First-principles data

When cubic AlZnNiTi (F4̄3m, #216) is calculated with r²SCAN (remark: metallic, and in good metals electrons carry most of the heat), the ratio of bulk modulus to shear modulus is 2.44, the speed of sound (longitudinal) is 6.15 km/s, the vt is 3.16 km/s, the average sound velocity is 3.54 km/s, the Debye temperature is 444 K and the minimum lattice thermal conductivity κ_min is 1.2 W/m-K.

We ran r²SCAN on MnFeAlSi (Pmmm) (remark: metallic, and in good metals electrons carry most of the heat) and found that its ratio of bulk modulus to shear modulus is 1.60, its speed of sound (longitudinal) is 6.92 km/s, its vt is 4.04 km/s, its average sound velocity is 4.48 km/s, its Debye temperature is 577 K and its minimum lattice thermal conductivity κ_min is 1.6 W/m-K.

We ran r²SCAN on monoclinic ordered Ti₂Te₂.₅S₀.₅ (C2/m, #12) (remark: metallic, and in good metals electrons carry most of the heat) and found that its ratio of bulk modulus to shear modulus is 1.42, its speed of sound (longitudinal) is 4.09 km/s, its vt is 2.47 km/s, its average sound velocity is 2.73 km/s, its Debye temperature is 283 K and its minimum lattice thermal conductivity κ_min is 0.61 W/m-K.

When rhombohedral Mo₂V₂Nb (R3̄m, #166) is calculated with r²SCAN (remark: metallic, and in good metals electrons carry most of the heat), the ratio of bulk modulus to shear modulus is 2.90, the speed of sound (longitudinal) is 6.11 km/s, the vt is 2.97 km/s, the average sound velocity is 3.34 km/s, the Debye temperature is 402 K and the minimum lattice thermal conductivity κ_min is 1.1 W/m-K.

When monoclinic AlRh₂La₂ (C2/c, #15) is calculated with r²SCAN (remark: metallic, and in good metals electrons carry most of the heat), the ratio of bulk modulus to shear modulus is 4.84, the speed of sound (longitudinal) is 3.84 km/s, the vt is 1.54 km/s, the average sound velocity is 1.75 km/s, the Debye temperature is 185 K and the minimum lattice thermal conductivity κ_min is 0.49 W/m-K.

When orthorhombic InAu₂AgMg₂Y₃ (Amm2, #38) is calculated with r²SCAN (remark: metallic, and in good metals electrons carry most of the heat), the ratio of bulk modulus to shear modulus is 2.45, the speed of sound (longitudinal) is 3.98 km/s, the vt is 2.04 km/s, the average sound velocity is 2.29 km/s, the Debye temperature is 240 K and the minimum lattice thermal conductivity κ_min is 0.56 W/m-K.

We ran r²SCAN+rVV10 on trigonal Nb₃TeBr₄Cl₃ (P3m1, #156) and found that its ratio of bulk modulus to shear modulus is 1.68, its speed of sound (longitudinal) is 3.05 km/s, its vt is 1.76 km/s, its average sound velocity is 1.95 km/s, its Debye temperature is 196 K and its minimum lattice thermal conductivity κ_min is 0.41 W/m-K.

When orthorhombic RhCaBa₂ (Immm, #71) is calculated with r²SCAN+rVV10 (remark: metallic, and in good metals electrons carry most of the heat), the ratio of bulk modulus to shear modulus is 1.52, the speed of sound (longitudinal) is 2.59 km/s, the vt is 1.53 km/s, the average sound velocity is 1.70 km/s, the Debye temperature is 146 K and the minimum lattice thermal conductivity κ_min is 0.26 W/m-K.

We ran r²SCAN+rVV10 on CuSnTe2 (P2/m) (remark: metallic, and in good metals electrons carry most of the heat) and found that its ratio of bulk modulus to shear modulus is 2.33, its speed of sound (longitudinal) is 3.20 km/s, its vt is 1.67 km/s, its average sound velocity is 1.87 km/s, its Debye temperature is 183 K and its minimum lattice thermal conductivity κ_min is 0.39 W/m-K.

We ran r²SCAN on tetragonal Os₂NdSi₂ (I4/mmm, #139) (remark: metallic, and in good metals electrons carry most of the heat) and found that its ratio of bulk modulus to shear modulus is 1.66, its speed of sound (longitudinal) is 5.05 km/s, its vt is 2.91 km/s, its average sound velocity is 3.24 km/s, its Debye temperature is 372 K and its minimum lattice thermal conductivity κ_min is 0.90 W/m-K.

We ran r²SCAN on tetragonal AlPt₃La₂Si₄ (P4̄m2, #115) (remark: metallic, and in good metals electrons carry most of the heat) and found that its ratio of bulk modulus to shear modulus is 2.44, its speed of sound (longitudinal) is 4.87 km/s, its vt is 2.51 km/s, its average sound velocity is 2.81 km/s, its Debye temperature is 317 K and its minimum lattice thermal conductivity κ_min is 0.79 W/m-K.

We ran r²SCAN on hexagonal GaV₄PN₂ (P6̄m2, #187) (remark: metallic, and in good metals electrons carry most of the heat) and found that its ratio of bulk modulus to shear modulus is 1.64, its speed of sound (longitudinal) is 7.46 km/s, its vt is 4.33 km/s, its average sound velocity is 4.80 km/s, its Debye temperature is 636 K and its minimum lattice thermal conductivity κ_min is 1.8 W/m-K.

We ran r²SCAN on monoclinic Y₂LaN₃ (C2/m, #12) and found that its ratio of bulk modulus to shear modulus is 1.52, its speed of sound (longitudinal) is 6.79 km/s, its vt is 4.02 km/s, its average sound velocity is 4.45 km/s, its Debye temperature is 526 K and its minimum lattice thermal conductivity κ_min is 1.3 W/m-K.

We ran r²SCAN on monoclinic Sn₃In₂Ba₂ (C2/m, #12) (remark: metallic, and in good metals electrons carry most of the heat) and found that its ratio of bulk modulus to shear modulus is 1.85, its speed of sound (longitudinal) is 3.16 km/s, its vt is 1.77 km/s, its average sound velocity is 1.97 km/s, its Debye temperature is 184 K and its minimum lattice thermal conductivity κ_min is 0.37 W/m-K.

When monoclinic C₆H₄CuN₆O₄ (C2/m, #12) is calculated with r²SCAN+rVV10, the ratio of bulk modulus to shear modulus is 2.43, the speed of sound (longitudinal) is 4.13 km/s, the vt is 2.13 km/s, the average sound velocity is 2.39 km/s, the Debye temperature is 313 K and the minimum lattice thermal conductivity κ_min is 0.91 W/m-K.

When Ca2Mg(CO3)3 (P31c) is calculated with r²SCAN, the ratio of bulk modulus to shear modulus is 2.97, the speed of sound (longitudinal) is 6.92 km/s, the vt is 3.34 km/s, the average sound velocity is 3.75 km/s, the Debye temperature is 498 K and the minimum lattice thermal conductivity κ_min is 1.5 W/m-K.